r2SCAN predicts that Sr<sub>3</sub>Mg<sub>2</sub>P<sub>4</sub> (#12) (+1% (100) biaxial strain) has a longest Sr–X distance (X = first-shell neighbor) of 3.664 angstrom and a strain along the (100) plane normal of -0.439 %.

r2SCAN predicts that SrHg<sub>2</sub>InBi (#12) (-1% (010) biaxial strain) has a longest Sr–X distance (X = first-shell neighbor) of 4.030 angstrom and a strain along the (010) plane normal of 1.074 %.